DFT results

[DFT (PBEsol)] Ca₂MgIn₃Zn₄ (C222, orthorhombic) (remark: doubtful): mixing enthalpy with respect to I4/mmm CaMg₂Zn₂ and I4/mmm CaIn₂Zn₂ = -19.52 meV/atom